Relaxed structures from a DFT study of Si2Cl6 adsorbed on Si-terminated tetragonal MoSi2(112) precovered with 3.0 (Cp) per nm²

They can include metastable forms and reference structures, such as a clean host or a free molecule. Learned potentials proposed many of the starting structures, and made any amorphous part.

A slab (C25H25Mo32Si80), relaxed in rev-vdW-DF2 with the first 64 atoms held:
162
Lattice="12.8556 0 0 -0.0108 12.8556 0 0 0 30" pbc="T T F"
Si 0.033 0.033 6
Si 6.461 0.033 6
Si 3.244 3.247 6
Si 9.672 3.247 6
Si 0.028 6.461 6
Si 6.456 6.461 6
Si 3.239 9.675 6
Si 9.667 9.675 6
Si 4.03 0.817 6.673
Si 10.458 0.817 6.673
Si 0.814 4.031 6.673
Si 7.242 4.031 6.673
Si 4.025 7.245 6.673
Si 10.453 7.245 6.673
Si 0.808 10.459 6.673
Si 7.236 10.459 6.673
Mo 1.63 1.631 7.321
Mo 8.058 1.631 7.321
Mo 4.841 4.845 7.321
Mo 11.269 4.845 7.321
Mo 1.624 8.059 7.321
Mo 8.052 8.059 7.321
Mo 4.836 11.273 7.321
Mo 11.263 11.273 7.321
Si 5.657 2.445 7.968
Si 12.085 2.445 7.968
Si 2.44 5.659 7.968
Si 8.868 5.659 7.968
Si 5.652 8.873 7.968
Si 12.079 8.873 7.968
Si 2.435 12.087 7.968
Si 8.863 12.087 7.968
Si 0.015 0.015 8.641
Si 6.443 0.015 8.641
Si 3.226 3.229 8.641
Si 9.654 3.229 8.641
Si 0.01 6.443 8.641
Si 6.438 6.443 8.641
Si 3.221 9.657 8.641
Si 9.649 9.657 8.641
Mo 4.042 0.829 9.289
Mo 10.47 0.829 9.289
Mo 0.826 4.043 9.289
Mo 7.253 4.043 9.289
Mo 4.037 7.257 9.289
Mo 10.465 7.257 9.289
Mo 0.82 10.471 9.289
Mo 7.248 10.471 9.289
Si 1.642 1.643 9.937
Si 8.069 1.643 9.937
Si 4.853 4.857 9.937
Si 11.281 4.857 9.937
Si 1.636 8.071 9.937
Si 8.064 8.071 9.937
Si 4.847 11.285 9.937
Si 11.275 11.285 9.937
Si 5.639 2.427 10.609
Si 12.066 2.427 10.609
Si 2.422 5.641 10.609
Si 8.85 5.641 10.609
Si 5.633 8.855 10.609
Si 12.061 8.855 10.609
Si 2.417 12.069 10.609
Si 8.845 12.069 10.609
Mo 6.44 6.445 11.249
Mo 0.008 6.452 11.246
Mo 0.013 0.023 11.255
Mo 6.438 0.022 11.263
Mo 3.233 3.226 11.253
Mo 9.664 3.234 11.252
Mo 3.22 9.654 11.258
Mo 9.656 9.652 11.256
Si 0.807 4.024 11.837
Si 7.234 4.029 11.843
Si 0.804 10.453 11.845
Si 4.039 0.804 11.863
Si 10.452 0.816 11.856
Si 4.026 7.236 11.858
Si 10.448 7.243 11.858
Si 7.22 10.459 11.86
Si 1.639 1.626 12.737
Si 11.262 4.862 12.746
Si 1.631 8.047 12.734
Si 11.251 11.284 12.735
Si 8.072 1.63 12.762
Si 4.841 4.866 12.757
Si 8.047 8.063 12.751
Si 4.843 11.28 12.8
Mo 2.396 5.618 13.142
Mo 5.624 8.842 13.13
Mo 8.836 12.057 13.127
Mo 5.628 2.413 13.172
Mo 12.051 2.414 13.17
Mo 8.832 5.631 13.163
Mo 12.048 8.842 13.168
Mo 2.398 12.053 13.153
Si -0.001 0.049 13.842
Si 3.242 3.255 13.843
Si 0 6.473 13.847
Si 9.661 9.68 13.835
Si 6.466 0.029 13.873
Si 9.681 3.236 13.857
Si 6.43 6.496 13.863
Si 3.258 9.662 13.851
Si 0.747 4.024 14.292
Si 7.196 4.016 14.291
Si 0.756 10.458 14.298
Si 10.383 0.778 14.464
Si 3.842 0.903 14.47
Si 3.941 7.243 14.452
Si 10.398 7.218 14.469
Si 7.242 10.388 14.453
H 4.877 4.911 16.238
C 10.258 0.783 16.421
C 3.739 0.888 16.431
H 8.061 1.401 16.384
C 3.799 6.915 16.393
C 10.553 7.232 16.448
H 6.998 9.059 16.435
C 7.169 10.148 16.393
H 1.512 0.427 16.467
H 10.856 4.974 16.491
H 2.759 6.562 16.473
H 5.013 10.844 16.525
H 10.128 12.566 16.636
C 9.076 1.637 16.704
C 4.859 5.911 16.668
C 11.271 5.96 16.689
H 4.129 12.749 16.678
C 2.307 1.114 16.753
H 9.506 7.306 16.781
H 11.308 9.347 16.828
C 11.504 8.278 16.869
C 6.036 10.974 16.876
C 4.436 2.047 17.03
H 5.514 2.199 16.99
H 12.402 1.105 17.1
C 11.38 1.474 17.085
C 12.539 6.252 17.125
H 9.333 10.219 17.091
C 12.681 7.686 17.236
C 4.164 8.076 17.232
C 8.33 10.633 17.17
H 0.467 5.523 17.34
H 3.58 8.993 17.296
C 2.186 2.308 17.401
C 9.493 2.736 17.403
C 5.771 6.467 17.523
H 0.734 8.204 17.543
C 10.918 2.629 17.648
C 3.505 2.884 17.577
H 1.254 2.765 17.736
H 8.863 3.565 17.726
C 6.505 11.873 17.79
H 6.683 5.988 17.882
C 5.334 7.801 17.881
C 7.924 11.651 17.983
H 3.709 3.838 18.062
H 11.513 3.361 18.194
H 5.921 12.639 18.302
H 5.867 8.474 18.552
H 8.555 12.226 18.66
